{"formula": "GaBN2", "sg": "No. 187", "xc": "G0W0+BSE", "n at 589 nm including e–h interaction": 2.274}
{"formula": "CdMg5Te6 (cadmium magnesium telluride)", "sg": "No. 156", "xc": "HSE06", "calculated E_g [eV]": 2.58}